Task: estimate the r²SCAN result for Sn5Ga3 (Cmmm).
Answer: bandgap calculated with spin–orbit coupling (SOC) 0.00 eV

Task: estimate the r²SCAN result for PtLaAs (I41md).
Answer: bandgap calculated with spin–orbit coupling (SOC) 0.00 eV